Simulation summary

Crystal & System & Functional & Remark & Result \\
\hline
Si-H bond breaking of SiH(GeH3)2-H, modeling SiGe, by water with the help of NH3 in aqueous medium & 3 additional explicit water molecules, 1 M etchant, associative mechanism & r²SCAN-D4/SMD//B3LYP-D4 & this method missed its lab check; in ωB97M-V/SMD it lies below a neighboring minimum, so is no barrier from that side & relative Gibbs energy of the third transition state (hydrogen transfer, 25 °C, separated reactants = 0) 76.7 kJ/mol \\
Si–Ge bond-breaking reaction in the etching of SiGe by aqueous HF2⁻ with NH4⁺, modeled by the SiH(OH)2-GeH3 cluster & associative reaction path, 1 M etchant as a preformed complex, 3 added explicit waters & ωB97M-V/SMD//B3LYP-D4 & this method missed its lab check; in ωB97M-V/SMD it lies below a neighboring minimum, so is no barrier from that side & relative Gibbs energy of the third transition state (hydrogen transfer, 25 °C, separated reactants = 0) 20.3 kJ/mol \\
aqueous cleavage of the Si-Si bond of Si(OH)3-SiH2PH2 (a cluster model of phosphorus-doped silicon) by HF2⁻ & 3 additional explicit water molecules, 1 M etchant, associative mechanism & LC-ωPBE-D3(BJ)/SMD//B3LYP-D4 & this method missed its lab check; in ωB97M-V/SMD it lies below a neighboring minimum, so is no barrier from that side & relative Gibbs energy of the third transition state (hydrogen transfer, 25 °C, separated reactants = 0) 49.9 kJ/mol \\
the aqueous cleavage of the Mo-O bond of MoO2(OH)-OMoO2OH (a cluster model of MoO3) by HF with H3O⁺ & 3 further explicit waters, etchant at 1 mol/L, its parts already together, a path on which the metal first binds the new group & r²SCAN-D4/SMD//B3LYP-D4 & this method missed its lab check; no saddle was found, so a constrained structure stands in for it; includes the metal's uptake of water; the metal may hold too few waters; forms with a further bridge, which can be much lower, were left out & relative Gibbs energy of TS3 (Mo-O scission, 25 °C, separated reactants = 0) 20.5 kJ/mol \\